C4H16Cl2CuN4O8 (P-1)
functional: r2SCAN+rVV10
shear modulus: 8.2 GPa
Young's modulus: 21.3 GPa
Poisson ratio: 0.30
density: 2.07 g/cm³
hydrostatic bulk modulus: 16.9 GPa
universal anisotropy index: 1.8